Computed values

| formula | case | functional | remark | ⁶⁷Zn isotropic hyperfine parameter A_iso [MHz] | ⁶⁷Zn HFC tensor principal value of least magnitude [MHz] | principal ⁶⁷Zn HFCC (middle in magnitude) [MHz] | ⁶⁷Zn hyperfine coupling Azz (largest-magnitude principal value) [MHz] |
|---|---|---|---|---|---|---|---|
| amorphous InGaZnO4 | Zn atom (neighbours O at 1.96, 2.01, 2.04 and 2.21 Å; H at 1.66 Å; nearest metal Ga at 2.91 Å; 1.66 Å from the defect) at interstitial H (charge 0; as H on metal; nearest metals Zn at 1.7 Å, Ga at 2.4 Å, In at 2.7 Å, Zn at 2.8 Å and Ga at 2.9 Å) | HSE06 on r2SCAN geometries | a learned potential made the glass; the structure isn't a minimum in HSE06; the isotropic part lacks core polarization; this form is never the stable one in HSE06 | 12.8 | -7.4 | 12.8 | 32.9 |